When the elementary step CCHCHCHCHC* + O* → CCHCHCCHC* + OH* on Rh(111) is calculated with r²SCAN+rVV10//rev-vdW-DF2 (remark: the same calculation in rev-vdW-DF2 missed its lab check; the slab's lower magnetic state isn't used), the reaction barrier referenced to the separately adsorbed reactants is 1.50 eV.